DFT results

the reaction Si2H6* → SiH3SiH2* + H* on Ni-terminated δ-Ni2Si(100) (axes b < a < c) precovered with 2.9 CH2CHCH2 per nm², 1.05 nm² cell
functional: optB88-vdW//rev-vdW-DF2
remark: not checked against measurements; the layer rearranges into a higher form than its reference, and a lower one may exist; it may split as it lands; an adsorbate has partly split
energy of reaction with all species adsorbed separately: -0.20 eV

aqueous cleavage of the Si-H bond of SiH3-H by F⁻ with NH4⁺, 3 further explicit waters, etchant at 1 mol/L, its parts already together, associative path
functional: ωB97M-V/SMD//B3LYP-D4
remark: this method missed its lab check
G_rel of the reactant complex (RC) at 25 °C, with the infinitely separated reactants set to zero: 25.7 kJ/mol
ΔG_TS1 relative to the sum of the isolated reactants (Si–F bond making, T = 25 °C): 59.3 kJ/mol
relative Gibbs energy of the intermediate adduct (25 °C, separated reactants taken as zero): 52.0 kJ/mol
free energy of the Si–H cleavage/H-transfer transition state TS2 at 25 °C relative to the reactants at infinite separation: 87.2 kJ/mol
relative Gibbs energy of the post-reaction complex (25 °C, separated reactants as zero): -28.8 kJ/mol

GaAs (gallium monoarsenide), Hf-for-Ga substitution, in its lowest form at each charge
functional: DFT-r2SCAN
lowest eigenvalue of the elastic dipole tensor in charge state 0 (positive for lattice expansion): 3.6 eV
intermediate eigenvalue of the elastic dipole tensor in charge state 0 (positive for lattice expansion): 6.6 eV
highest principal component of the elastic dipole tensor, P_max (charge state 0, positive for expansion of the host): 6.6 eV

amorphous In-Ga-Zn oxide (In:Ga:Zn = 1:2:1), In atom (bonded to 6 O; 3.68 Å from the defect) at interstitial H (charge -1; as H on metal; nearest metals Ga at 1.5 Å, Ga at 2.6 Å, Ga at 2.8 Å, Ga at 3.4 Å and Zn at 3.4 Å)
functional: HSE06 on r2SCAN geometries
remark: such values missed their lab check, which had only other elements; a learned potential made the glass; usually not the lowest form at this charge; includes a lasting rearrangement of the glass
¹¹⁵In quadrupole coupling C_Q (eQV_zz/h): 202 MHz